Simulation summary

We ran DFT-r2SCAN on an O atom (bonded to 2 In and 1 Zn; 2.91 Å from the defect) at interstitial H (charge +1; as a hydroxyl; nearest metals Zn at 2.4 Å, Zn at 2.4 Å, In at 2.7 Å, In at 2.7 Å and In at 2.7 Å) in amorphous InGaZnO4 of low density (5.24 g/cm³) (remark: such values missed their lab check; a learned potential made the glass) and found that its ¹⁷O quadrupole coupling C_Q (eQV_zz/h) is 4.20 MHz and its η (EFG) is 0.39. When an O atom (neighbours In at 2.05 Å (which has 4 O), Ga at 2.07 Å (5 O), In at 2.14 Å (5 O), In at 2.40 Å (6 O); 3.67 Å from the defect) at an O vacancy holding two H (charge 0; as two H on metals; the missing O was bonded to 4 In; nearest metals In at 1.9 Å, In at 2.4 Å, In at 2.6 Å, In at 3.5 Å and In at 3.6 Å) in amorphous In-Ga-Zn-O (In:Ga:Zn = 2:1:1) is calculated with DFT-r2SCAN (remark: such values missed their lab check; a learned potential made the glass; includes a lasting rearrangement of the glass), the ¹⁷O quadrupole coupling C_Q (eQV_zz/h) is -2.59 MHz and the η (EFG) is 0.63.